{"compound": "Pt5AgSi", "space_group": "P4/mmm", "method": "LAK", "remark": "not checked against measurements", "ρ₀λ product along a (constant mean free path approximation) [×10⁻¹⁶ Ω m²]": 8.81, "ρλ along the c axis at constant λ [×10⁻¹⁶ Ω m²]": 7.97, "direction-averaged ρ₀λ product (constant mean free path approximation) [×10⁻¹⁶ Ω m²]": 8.51}
{"compound": "PdAl2", "space_group": "Fm-3m", "system": "r2SCAN structure", "method": "LAK", "ρ₀λ product (constant mean free path approximation) [×10⁻¹⁶ Ω m²]": 7.85}
{"compound": "face-centered tetragonal In", "method": "DFT-PBEsol", "remark": "not checked against measurements", "ρ₀λ product along a (constant mean free path approximation) [×10⁻¹⁶ Ω m²]": 7.45, "ρλ along the c axis at constant λ [×10⁻¹⁶ Ω m²]": 7.04, "direction-averaged ρ₀λ product (constant mean free path approximation) [×10⁻¹⁶ Ω m²]": 7.31}
{"compound": "LuNiAl2", "space_group": "Cmcm", "system": "r2SCAN-relaxed structure, a < c < b", "method": "DFT-r2SCAN", "ρ₀λ product along a (constant mean free path approximation) [×10⁻¹⁶ Ω m²]": 11.6, "(ρ₀λ)_b, constant mean free path [×10⁻¹⁶ Ω m²]": 18.5, "ρλ along the c axis at constant λ [×10⁻¹⁶ Ω m²]": 25.1, "ρλ (constant λ, from direction-averaged σ) [×10⁻¹⁶ Ω m²]": 16.7}
{"compound": "La3Sn7", "space_group": "Cmmm", "system": "r2SCAN structure, axes a < c < b", "method": "DFT-HSE06", "ρ₀λ product along a (constant mean free path approximation) [×10⁻¹⁶ Ω m²]": 20.1, "(ρ₀λ)_b, constant mean free path [×10⁻¹⁶ Ω m²]": 31.4, "ρλ along the c axis at constant λ [×10⁻¹⁶ Ω m²]": 24.1, "ρλ (constant λ, from direction-averaged σ) [×10⁻¹⁶ Ω m²]": 24.4}
{"compound": "B19 AuCd", "space_group": "Pmma", "method": "RPBE", "remark": "not checked against measurements", "ρ₀λ product along a (constant mean free path approximation) [×10⁻¹⁶ Ω m²]": 9.18, "(ρ₀λ)_b, constant mean free path [×10⁻¹⁶ Ω m²]": 10.0, "ρλ along the c axis at constant λ [×10⁻¹⁶ Ω m²]": 9.86, "direction-averaged ρ₀λ product (constant mean free path approximation) [×10⁻¹⁶ Ω m²]": 9.68}
{"compound": "Li5Tl2", "space_group": "R-3m", "system": "r2SCAN-relaxed structure", "method": "DFT-HSE06", "ρ₀λ product along a (constant mean free path approximation) [×10⁻¹⁶ Ω m²]": 12.7, "ρλ along the c axis at constant λ [×10⁻¹⁶ Ω m²]": 13.0, "ρλ (constant λ, from direction-averaged σ) [×10⁻¹⁶ Ω m²]": 12.8}
{"compound": "cuprostibite (Cu2Sb)", "method": "r2SCAN+SOC", "remark": "not checked against measurements", "ρ₀λ product along a (constant mean free path approximation) [×10⁻¹⁶ Ω m²]": 11.0, "ρλ along the c axis at constant λ [×10⁻¹⁶ Ω m²]": 15.0, "direction-averaged ρ₀λ product (constant mean free path approximation) [×10⁻¹⁶ Ω m²]": 12.0}
{"compound": "SrZn5", "space_group": "Pnma", "system": "relaxed using the r2SCAN functional, b the shortest axis and a the longest", "method": "r2SCAN+SOC", "ρ₀λ product along a (constant mean free path approximation) [×10⁻¹⁶ Ω m²]": 20.1, "(ρ₀λ)_b, constant mean free path [×10⁻¹⁶ Ω m²]": 19.6, "ρλ along the c axis at constant λ [×10⁻¹⁶ Ω m²]": 19.7, "ρλ (constant λ, from direction-averaged σ) [×10⁻¹⁶ Ω m²]": 19.8}
{"compound": "Ta2PdSe6", "space_group": "C2/m", "system": "relaxed using the r2SCAN functional, b the shortest axis and a the longest", "method": "DFT-PBEsol", "remark": "without dispersion, so weakly bound layers or chains may lie too far apart", "ρλ (constant λ, from direction-averaged σ) [×10⁻¹⁶ Ω m²]": 73.0}
{"compound": "B1 YP", "system": "r2SCAN-relaxed structure", "method": "DFT-PBEsol", "ρ₀λ product (constant mean free path approximation) [×10⁻¹⁶ Ω m²]": 61.6}
{"compound": "ZrTi2O", "space_group": "Cmmm", "system": "r2SCAN structure, axes c < a < b", "method": "DFT-r2SCAN", "ρ₀λ product along a (constant mean free path approximation) [×10⁻¹⁶ Ω m²]": 11.3, "(ρ₀λ)_b, constant mean free path [×10⁻¹⁶ Ω m²]": 14.0, "ρλ along the c axis at constant λ [×10⁻¹⁶ Ω m²]": 22.5, "ρλ (constant λ, from direction-averaged σ) [×10⁻¹⁶ Ω m²]": 14.7}
{"compound": "B2 LiAg", "method": "DFT-PBEsol", "remark": "not checked against measurements", "ρ₀λ product (constant mean free path approximation) [×10⁻¹⁶ Ω m²]": 9.33}
{"compound": "LuAu3Al7", "space_group": "R-3c", "system": "r2SCAN-relaxed structure", "method": "DFT-r2SCAN", "ρ₀λ product along a (constant mean free path approximation) [×10⁻¹⁶ Ω m²]": 22.4, "ρλ along the c axis at constant λ [×10⁻¹⁶ Ω m²]": 50.1, "ρλ (constant λ, from direction-averaged σ) [×10⁻¹⁶ Ω m²]": 27.5}
{"compound": "SrPtGe", "space_group": "P213", "system": "r2SCAN-relaxed structure", "method": "LAK", "ρ₀λ product (constant mean free path approximation) [×10⁻¹⁶ Ω m²]": 41.7}
{"compound": "Pd5ZnSe", "space_group": "P4/mmm", "system": "r2SCAN-relaxed structure", "method": "r2SCAN+SOC", "ρ₀λ product along a (constant mean free path approximation) [×10⁻¹⁶ Ω m²]": 35.5, "ρλ along the c axis at constant λ [×10⁻¹⁶ Ω m²]": 21.5, "ρλ (constant λ, from direction-averaged σ) [×10⁻¹⁶ Ω m²]": 29.2}